{"formula": "Pt3Al", "sg": "Pm-3m", "xc": "EAM (force field)", "lowest optical phonon at the zone centre (negative if imaginary) [cm⁻¹]": 93.15}
{"formula": "In6WTi", "sg": "C2/m", "xc": "PET-OMat-S (machine-learned potential)", "lowest optical phonon at the zone centre (negative if imaginary) [cm⁻¹]": 52.16}
{"formula": "NbSc2SbO8", "sg": "Cm", "xc": "DFT-r2SCAN", "lowest optical phonon at the zone centre (negative if imaginary) [cm⁻¹]": 75.41, "mean electronic relative permittivity": 3.993, "long-wavelength refractive index (mean over directions)": 1.998}
{"formula": "dhcp Co", "xc": "DFT-r2SCAN", "lowest optical phonon at the zone centre (negative if imaginary) [cm⁻¹]": 101.0}
{"formula": "ordered Hf0.25Ti0.75Si2", "sg": "C222", "xc": "PET-MAD-S 1.6 (machine-learned potential)", "lowest optical phonon at the zone centre (negative if imaginary) [cm⁻¹]": 146.6}
{"formula": "ordered Cd0.5Hg0.5Se", "sg": "P-4m2", "xc": "DFT (LDA)", "lowest optical phonon at the zone centre (negative if imaginary) [cm⁻¹]": 24.01}
{"formula": "Pb2Ir3La", "sg": "P6/mmm", "xc": "PET-MAD-S 1.6 (machine-learned potential)", "lowest optical phonon at the zone centre (negative if imaginary) [cm⁻¹]": -64.04}
{"formula": "AlGa2P2Sb", "sg": "P3m1", "case": "on the lattice of Ga2AlAs2Sb", "xc": "DFT-PBE", "lowest optical phonon at the zone centre (negative if imaginary) [cm⁻¹]": 52.01}
{"formula": "ZrSrO3", "sg": "R3m", "xc": "rigid-ion Morse (force field)", "remark": "doubtful", "lowest optical phonon at the zone centre (negative if imaginary) [cm⁻¹]": 93.09}
{"formula": "SnS", "sg": "Pnma", "case": "-2.4% biaxial strain in the (010) plane, other dimensions held", "xc": "DFT-PBEsol", "lowest optical phonon at the zone centre (negative if imaginary) [cm⁻¹]": 39.31}
{"formula": "In6BAs7", "sg": "R3m", "xc": "GFN1-xTB (tight binding)", "lowest optical phonon at the zone centre (negative if imaginary) [cm⁻¹]": -46.74}
{"formula": "hcp Pd", "sg": "P63/mmc", "case": "+4.5% shear strain between [1-100] and [0001]", "xc": "DFT-PBEsol", "lowest optical phonon at the zone centre (negative if imaginary) [cm⁻¹]": 66.43}
{"formula": "ordered Mg0.25Cd0.25Zn0.5Se", "sg": "Pm", "xc": "MACE-MPA-0+D3(BJ) (machine-learned potential)", "lowest optical phonon at the zone centre (negative if imaginary) [cm⁻¹]": 32.17}
{"formula": "2H-WS2", "sg": "P63/mmc", "xc": "GFN1-xTB (tight binding)", "remark": "doubtful: it relaxed to a cell whose proportions differ from the given one's by over 8%", "lowest optical phonon at the zone centre (negative if imaginary) [cm⁻¹]": 23.57}
{"formula": "ordered InP0.5As0.5", "sg": "P3m1", "case": "+1% biaxial strain in the (0001) plane", "xc": "GFN1-xTB (tight binding)", "lowest optical phonon at the zone centre (negative if imaginary) [cm⁻¹]": 18.36}
{"formula": "AlGa6P2As5", "sg": "Cm", "xc": "DFT-PBE", "lowest optical phonon at the zone centre (negative if imaginary) [cm⁻¹]": 64.62}
{"formula": "CsCl-type AlFe", "case": "-2% uniaxial strain along [001]", "xc": "MACE-MPA-0 (machine-learned potential)", "lowest optical phonon at the zone centre (negative if imaginary) [cm⁻¹]": 296.8}
{"formula": "SrCl2", "sg": "Pnnm", "case": "on the lattice of CaCl2", "xc": "DFT (LDA)", "lowest optical phonon at the zone centre (negative if imaginary) [cm⁻¹]": -49.75}
{"formula": "NaLiFe4O6", "sg": "P-3m1", "xc": "MACE-MPA-0 (machine-learned potential)", "lowest optical phonon at the zone centre (negative if imaginary) [cm⁻¹]": 54.41}
{"formula": "CsPbBr2I", "sg": "Amm2", "xc": "PET-OMAD-S+D3(BJ) (machine-learned potential)", "lowest optical phonon at the zone centre (negative if imaginary) [cm⁻¹]": -27.88}
{"formula": "GaAlO3", "sg": "R32", "case": "+0.5% biaxial strain in the (0001) plane", "xc": "DFT-PBEsol", "lowest optical phonon at the zone centre (negative if imaginary) [cm⁻¹]": 187.8, "mean electronic relative permittivity": 3.795, "long-wavelength refractive index (mean over directions)": 1.948, "birefringence (extraordinary less ordinary index)": -0.031}
{"formula": "Bi2Co3Te2", "sg": "C2/m", "xc": "MACE-MPA-0 (machine-learned potential)", "lowest optical phonon at the zone centre (negative if imaginary) [cm⁻¹]": 42.60}
{"formula": "Ba2SbI", "sg": "P4/mmm", "case": "+2.4% biaxial strain in the (001) plane", "xc": "PET-OMAD-S (machine-learned potential)", "lowest optical phonon at the zone centre (negative if imaginary) [cm⁻¹]": 29.66}
{"formula": "CuS", "sg": "P42/mmc", "case": "at 20 GPa", "xc": "DFT (LDA)", "lowest optical phonon at the zone centre (negative if imaginary) [cm⁻¹]": 105.7}